Computed values

| compound | symmetry | functional | remark | E$_{form}$ [eV/atom] |
|---|---|---|---|---|
| W$_5$Nb$_3$ | #115 | mBEEF | - | 0.17 |
| Mg$_2$Cd$_4$S$_3$Se$_3$ | #8 | vdW-DF-cx | doubtful: it includes the strain energy of another functional's geometry | -0.83 |
| Na$_4$ZnSb$_2$ | #166 | PET-OMAD-S (machine-learned potential) | - | -0.33 |
| CsK$_2$InCl$_6$ | #148 | vdW-DF3-opt1 | - | -1.84 |
| VW$_2$N$_3$ | #155 | r2SCAN meta-GGA | - | -0.64 |
| PbMg$_4$S$_3$Se$_2$ | #12 | HSE06 hybrid DFT | doubtful: it includes the strain energy of another functional's geometry | -1.27 |
| YTi$_3$ | #63 | PET-OMat-S (machine-learned potential) | - | 0.21 |
| Ba$_3$ZrSnPbO$_9$ | #156 | MACE-MPA-0 (machine-learned potential) | - | -2.52 |
| CaYTiPt$_2$ | #119 | SCAN+rVV10 | - | -0.96 |
| PbCdSe$_2$ | #160 | SCAN | doubtful: it includes the strain energy of another functional's geometry | -0.51 |
| CaCd2ZnS4 | R3m | PET-MAD-S 1.6 (machine-learned potential) | - | -1.16 |
| Ta4Pd5Pt | Cmmm | rev-vdW-DF2 | - | -0.41 |
| Cs$_2$RbAsF$_6$ | #225 | PET-MAD-S 1.6 (machine-learned potential) | - | -2.70 |
| CaNbNO$_2$ | #99 | rSCAN | doubtful: it includes the strain energy of another functional's geometry | -2.52 |
| ScTi$_2$PtN | #140 | DFT (PBEsol) | - | -1.38 |
| BaScPdCd | #160 | MACE-MPA-0 (machine-learned potential) | - | -0.38 |